Simulation summary

formula, space group, case, method, remark, result
dinickel silicide, "Pnma, no. 62", 0.2 at.% Ni-rich, r2SCAN + dilute-defect thermodynamics, this method missed its lab check on diffusion in compounds, "effective activation energy at 300 °C of diffusion by the Ni vacancy, formation plus migration (along b) 2.14 eV; effective activation energy at 300 °C of diffusion by the Si vacancy, formation plus migration (along b) 2.44 eV; effective activation energy at 300 °C of diffusion by the Ni antisite-vacancy pair, formation plus migration (along b) 1.55 eV; effective activation energy at 300 °C of diffusion by the Si antisite-vacancy pair, formation plus migration (along b) 5.56 eV; effective activation energy at 300 °C of diffusion by the Ni interstitial, formation plus migration (along b) 3.33 eV; effective activation energy at 300 °C of diffusion by the Si interstitial, formation plus migration (along b) 5.70 eV"
nickel disilicide, "Fm-3m, no. 225", 0.2 at.% Ni-rich, r2SCAN + dilute-defect thermodynamics, this method missed its lab check on diffusion in compounds; which defect holds an off-stoichiometry is unsure, "effective activation energy at 300 °C of diffusion by the Ni vacancy, formation plus migration 3.76 eV; effective activation energy at 300 °C of diffusion by the Si vacancy, formation plus migration 1.55 eV; effective activation energy at 300 °C of diffusion by the Ni antisite-vacancy pair, formation plus migration 1.88 eV; effective activation energy at 300 °C of diffusion by the divacancy, formation plus migration 3.37 eV; effective activation energy at 300 °C of diffusion by the Ni interstitial, formation plus migration 3.65 eV; effective activation energy at 300 °C of diffusion by the Si interstitial, formation plus migration 5.10 eV"
Al3Ni5, "Cmmm, no. 65", "off-stoichiometric with 0.2 at% extra Al, axes chosen so that a < b", RPBE + dilute-defect thermodynamics, the same calculation in r2SCAN missed its lab check on diffusion in compounds, "effective activation energy at 300 °C of diffusion by the Ni vacancy, formation plus migration (along a) 1.98 eV; effective activation energy at 300 °C of diffusion by the Ni interstitial, formation plus migration (along a) 4.07 eV"